Simulation summary

AlAsS4 (space group P222) by r2SCAN+rVV10 → shortest As–S bond length 2.18 Å, shortest Al–S bond length 2.26 Å
CoUS3 (space group Pnma, #62) by r²SCAN → μ_Co 1.12 μB, μ_U 1.85 μB
Sr2Pd6GaP (space group R-3m, #166) by r²SCAN → CIELAB lightness L* 75, a* coordinate in CIELAB color space 2, yellowness (b*) 0.00, colour coordinate C* (CIELAB) 2
C11H12ClNO3 (space group P-1) by r2SCAN+rVV10 → main component Vzz of the EFG tensor at N -2.59 ×10²¹ V/m², ηQ(N) 0.05, absolute value of the nuclear quadrupole coupling constant of nitrogen 1.28 MHz, highest pure quadrupole resonance frequency of nitrogen 0.975 MHz, main component Vzz of the EFG tensor at Cl 32.9 ×10²¹ V/m², ηQ(Cl) 0.02
Ba3Ge2Si2 (space group C2/m) by r²SCAN → resistivity–mean free path product along the worst axis 113 ×10⁻¹⁶ Ω m²
C18H15AlCl3P (space group P-1, #2) by HSE06 → theoretical band gap 4.89 eV
InGaBr2 (space group P21/m, #11) by r²SCAN → bandgap (r2SCAN, SOC not included) 1.17 eV
CuTe2 (copper ditelluride) (space group P-3m1, #164) by r2SCAN+rVV10 → interband contribution to ε2 at 3 eV 3.2, interband contribution to ε2 at 5 eV 4.6
Fe7Sb10O18Cl8 (space group P-1, #2) by r2SCAN+U+rVV10 → VBM offset between the two spin channels 0.31 eV, width of the fully spin-polarized energy window above the CBM 0.08 eV
Ba2Ti6O11N2 (space group C2/m, #12) by r²SCAN → absolute value of the nuclear quadrupole coupling constant of nitrogen 0.599 MHz, highest pure quadrupole resonance frequency of nitrogen 0.571 MHz
CsZn2HP2O8 (space group Cmce, #64) by r²SCAN → pressure derivative of the band gap 65.1 meV/GPa, theoretical dE_g/d ln V -2.74 eV, theoretical volume deformation potential of the minimum direct band gap -2.74 eV, bulk modulus B 42.1 GPa
SrCa2RhO5 (space group Immm) by r²SCAN → main component Vzz of the EFG tensor at Sr 4.36 ×10²¹ V/m², ηQ(Sr) 0.77, absolute value of the nuclear quadrupole coupling constant of strontium 32.1 MHz, highest pure quadrupole resonance frequency of strontium 5.09 MHz, main component Vzz of the EFG tensor at Ca 1.80 ×10²¹ V/m², ηQ(Ca) 0.93